Computed values

Calculations on the reaction H2(g) + Cl* → H* + HCl(g) (exchange with a surface group; the two bonds swap partners) at a surface Ge atom next to Ge on Cl/Si(001)-(2×1) (2.36 nm² cell) with r2SCAN+rVV10 yield a ZPE correction to the activation barrier, relative to the adsorbed state of 0.05 eV, a zero-point energy correction to the transition-state energy relative to the separated reactants of 0.08 eV, a zero-point energy correction to the adsorption energy before reaction of 0.03 eV and a ZPE correction to the reaction energy, separated reactants → separated products of 0.08 eV. Calculations on the reaction SiH2Cl2(g) + H* → SiHCl2* + H2(g) (exchange with a surface group; the two bonds swap partners) at a surface Ge atom on H/Ge(001)-(2×1) (2.56 nm² cell) with r2SCAN+rVV10 yield a ZPE correction to the activation barrier, relative to the adsorbed state of -0.07 eV, a zero-point energy correction to the transition-state energy relative to the separated reactants of -0.05 eV, a zero-point energy correction to the adsorption energy before reaction of 0.02 eV and a ZPE correction to the reaction energy, separated reactants → separated products of -0.13 eV. With r2SCAN+rVV10, we obtain for the etch step (*CH2)(*O)2SiF + HF(g) + NH3(g) → (*CH2)(*O)SiF2 + *OH + NH3(g) (HF breaking the Si-O back bond, with NH3 as the proton's relay; CH2 in place of one of the site's O neighbours) on OH-terminated SiO2(101) (α-cristobalite, single silanols, 4.9 OH nm⁻²) (1.63 nm² cell) (remark: a lower adsorbed state, with the proton already passed, may exist) a zero-point energy correction to the barrier relative to the adsorbed reactant of 0.05 eV and a ΔZPE for co-adsorption of both molecules prior to reaction of 0.15 eV. Calculations on the reaction SnCl4(g) + H* → SnCl3* + HCl(g) (exchange with a surface group; the two bonds swap partners) at a surface Si atom on H:Si(111) surface (1.15 nm² cell) with r2SCAN+rVV10 (remark: other bonds change too) yield a ZPE correction to the activation energy relative to the adsorbed state of -0.10 eV, a zero-point energy correction to the transition-state energy relative to the separated reactants of -0.09 eV and a ZPE correction to the reaction energy from separated reactants to separated products of -0.04 eV.